DFT results

Q: What does PBEsol ΔSCF on HSE06 geometries give for an added S atom (bonded to 1 Si at 2.13 Å, 1 Ga at 2.31 Å and 1 In at 2.60 Å; 0.7 Å into the amorphous InGaZnO4 from the interface) at an O vacancy with added S (charge 0; 0.7 Å into the amorphous InGaZnO4 from the interface) in a stack of amorphous SiO2 on amorphous InGaZnO4 (remark: atoms' shifts narrowly missed their lab check; one small model of the interface)?
A: The core-level S 2p3/2 binding energy (from the valence band maximum of amorphous InGaZnO4, calibrated to one measured line) is 160.02 eV.